We ran DFT-HSE06 on ZnNbF6 in P-1 and found that its theoretical smallest direct band-gap energy Eg,dir is 2.23 eV.